First-principles data

At the r²SCAN level, orthorhombic ZrPdSi (Pnma, #62) shows an enthalpy of formation of -1.05 eV atom⁻¹.